monoclinic BaSnO2 in P2_1/c by HSE06, of the electrons alone, at long wavelengths => refractive index anisotropy (Δn) 0.100, optical index n 2.193
monoclinic Na2CoGeO4 in Pc by HSE06, on the structure from r2SCAN+U, of the electrons alone, at long wavelengths => refractive index anisotropy (Δn) 0.024, optical index n 1.677
orthorhombic SrNb2O6 in Pnma by r2SCANh, of the electrons alone, at long wavelengths => refractive index anisotropy (Δn) 0.263, optical index n 2.147
monoclinic Li3Sb2(BO3)3 in P2_1/c by r2SCANh, of the electrons alone, at long wavelengths => refractive index anisotropy (Δn) 0.154, optical index n 1.843